Computed values

Formula	Symmetry	System	Theory	Remark	Result
NbMoNi6	P-6m2	1 + 1 superlattice	r²SCAN+rVV10	-	DOS near E_F (about ±0.4 eV) 0.747 states/eV per atom
Zr₂CuAsP	P3m1	m/n superlattice, m = 2, n = 2	AM05	-	DOS near E_F (about ±0.4 eV) 0.435 states/eV per atom
MnVRh2	P4/mmm	4 + 4 superlattice	GGA-PBEsol	doubtful	DOS near E_F (about ±0.4 eV) 1.217 states/eV per atom; maximum local spin moment 3.013 μ_B
titanium diselenide	R3̄m	-	GFN1-xTB (tight binding)	-	DOS near E_F (about ±0.4 eV) 1.819 states/eV per atom